Formula  Space group  Method  Result
TlAgF4  I41/a  r2SCAN  theoretical density 7.64 g/cm3; energy relative to competing phases 26 meV per atom; cohesive energy 3.13 eV atom⁻¹
Al<sub>2</sub>Ru<sub>3</sub>Fe  P4/mmm  r2SCAN  theoretical density 8.71 g/cm3; energy relative to competing phases 27 meV per atom; cohesive energy 5.60 eV atom⁻¹; D(E<sub>F</sub>) 0.69 per eV per atom